DFT results

When the (100) surface of tetragonal Cs$_2$MnF$_2$Cl$_4$ (No. 139) (film thickness 6.9 Å) is calculated with r²SCAN, the largest local magnetic moment (spin contribution) is 2.670 μ_B.